{"formula": "CaYSn2", "sg": "Amm2", "xc": "DFT-PBEsol", "electronic DOS in a window of about ±0.2 eV centered on the Fermi energy [states/eV per atom]": 0.628, "mean carrier speed at the Fermi energy [10⁵ m/s]": 3.837, "shear modulus (VRH average) [GPa]": 31.16, "isotropic Young's modulus in the Voigt–Reuss–Hill (VRH) scheme [GPa]": 78.95, "unscreened plasma energy averaged over polarisation directions [eV]": 3.271, "ρ × λ (directional average) [10⁻¹⁶ Ω m²]": 19.88}